DFT results

## Ge(100)-(2×1):H,OH with one of each on every dimer and all OH along the same edge of the row, Zr atom (in C9H17N2Zr; bonded to 2 N and 5 C, and to O of the surface) of the adsorbed product of the step O-H* + ZrCp(NMe2)3 → O-Zr(C5H5)(NMe2)2* + HNMe2, θ = 0.78 nm⁻²
r²SCAN+rVV10 results
remark: the product may have lower forms
shortest bond length Zr-N: 2.04 Å
longest bond length Zr-N: 2.11 Å
shortest bond length Zr-C: 2.50 Å
longest bond length Zr-C: 2.56 Å
bond length Zr-O (to the surface): 1.96 Å
height above the adsorbate-free surface's top heavy atom: 1.9 Å